- reaction AlCpCl* → AlCl* + (Cp)* on Al/Sc-terminated Al3Sc(111): optB88-vdW//rev-vdW-DF2 (remark: this method puts whole depositions too far uphill) ΔE$_{rxn}$ (species adsorbed separately) -0.54 eV
- NH$_{2}$/NH-terminated amorphous Si$_{3}$N$_{4}$ (4.3 NH$_{2}$/nm², 4.3 NH/nm²), reaction N-H* + Ru(tmm)(CO)3 → N-Ru(CO)3(tmm·H)* (Ru(tmm)(CO)3 = tricarbonyl(trimethylenemethane)ruthenium) at a full inhibitor layer of dichlorodimethylsilane (bound by SiMe2Cl2 + H* → SiC2H6Cl* + HCl; 2.6 per nm²), slab cell with a surface area of 1.16 nm²: rev-vdW-DF2//r2SCAN+rVV10 (remark: not checked against measurements; its edge-sharing tetrahedra may be unusually reactive; one patch of a glass that a learned potential made; the slab has a lower form) reaction energy from the separated reactants to the adsorbed products 2.20 eV
- reaction CN* → C* + N* on Ru/Si-terminated CsCl-type RuSi(110): optB88-vdW//rev-vdW-DF2 (remark: not checked against measurements) ΔE$_{rxn}$ (species adsorbed separately) 0.33 eV
- bond cleavage in Mo(NH$_{3}$)(CO)$_{2}$* yielding Mo(NH$_{2}$)(CO)$_{2}$* and H* on the Mo/N-terminated (001) facet of β-phase Mo$_{2}$N: rev-vdW-DF2 (remark: this method puts whole depositions too far uphill; the surface itself rearranges) ΔE$_{rxn}$ (species adsorbed separately) -0.45 eV
- amorphous SiO$_{2}$ after drying, with exposed, strained Si and a free OH coverage of 1.4 per nm², reaction [C4H9S]* + MoCl5 → Cl* + [C4H9S]MoCl4 at a full inhibitor layer of butanethiol (bound by BuSH → C4H9S* + H*; 0.7 per nm²), slab cell with a surface area of 1.45 nm²: rev-vdW-DF2//r2SCAN+rVV10 (remark: not checked against measurements; one patch of a glass that a learned potential made; the slab has a lower form) reaction energy from the separated reactants to the adsorbed products -0.93 eV, reaction energy between isolated reactants and isolated products -0.35 eV
- (2×1) phase of H-covered Si(001), reaction H* + H* → H2(g) (recombinative desorption) with one atom from each of two neighbouring top atoms that aren't dimerised (GeH-H and GeH-H), lateral cell area of 2.36 nm²: HSE06-D3(BJ)//r2SCAN+rVV10 with a ωB97M-V cluster correction (remark: not checked against measurements) energy change of reaction, final state = separated products -0.02 eV, ΔE$_{rxn}$ (adsorbed products, before desorption) -0.04 eV, E$_{des}$ (product) 0.03 eV
- the reaction TiI4* + AlH3* → AlH3I* + TiI3* on Al-terminated γ-TiAl(110): RPBE//rev-vdW-DF2 (remark: this method puts whole depositions too far uphill; may include the slab's own magnetism; an adsorbed state has a lower form, perhaps behind a barrier; a bond is so stretched that an adsorbate may be little more than its pieces) ΔE$_{rxn}$ (species adsorbed separately) -1.60 eV
- the reaction cyclo[CH(SiCl3)CHCHCHCH]* → (Cp)* + SiCl3* on Si-terminated MnP-type RhSi(011) (axes b < a < c): RPBE//rev-vdW-DF2 (remark: not checked against measurements) ΔE$_{rxn}$ (species adsorbed separately) 0.12 eV
- bare Si0.5Ge0.5(100), with buckled dimers (p(2×2)), etch step Br2(g) → Br (on 1 Ge) + Br (on 1 Si) (Br2 breaking its Br-Br bond), 1.22 nm² slab model: rev-vdW-DF2//r2SCAN+rVV10 (remark: not checked against measurements; one random arrangement of the alloy) reaction energy from separated reactants to product -3.95 eV
- bare ruthenium(0001), reaction [C4H7O]* + Hf(NMe2)4 → NMe2* + [C4H7O]Hf(NMe2)3* (Hf(NMe2)4 = tetrakis(dimethylamido)hafnium) at a full inhibitor layer of butanal (bound by butanal → C4H7O* + ½ H2; 3.8 per nm²), less one molecule per cell,, slab cell with a surface area of 1.57 nm²: rev-vdW-DF2//r2SCAN+rVV10 (remark: not checked against measurements) reaction energy from the separated reactants to the adsorbed products -1.35 eV
- formation of Al(Cp)* and N(CH$_{3}$)$_{2}$* from Al(N(CH$_{3}$)$_{2}$)(Cp)* over the mixed Al/Ir-terminated (110) facet of IrAl: RPBE//rev-vdW-DF2 (remark: this method puts whole depositions too far uphill) ΔE$_{rxn}$ (species adsorbed separately) 0.14 eV
- carbon-doped oxide (SiCOH) with two CH3 for every three Si (amorphous Si$_{27}$C$_{18}$O$_{45}$H$_{54}$ model), reaction Si-CH3 + HF → Si-F + CH4 of one molecule with one Si-CH3 bond, attack on Si bonded to 3 O and 1 C, cleaving one typical 1.83 Å bond to C that carries 3 H and 1 Si, at 108°, 111° and 113° to that bond: r2SCAN on r2SCAN+rVV10 geometries (remark: the same calculation in r2SCAN+rVV10 missed its lab check on reaction energies; the glass is a bond-switching model) reaction energy (relative to the gas-phase molecule and pristine glass, by-product in the gas phase, negative if exothermic) -1.72 eV